At the r2SCAN+rVV10 level, MnHg8As7P8 (Cm) shows a volumetric mass density of 7.21 g cm⁻³, an energy relative to the most stable decomposition products of 157 meV atom⁻¹, a crystal binding energy relative to isolated atoms of 2.39 eV per atom and a density of states at the Fermi level of 0.14 per eV per atom.